First-principles data

Task: estimate the DFT (PBE) result for ScTaGa2Si2 [No. 5].
Answer: atomic volume 16.7 A^3/atom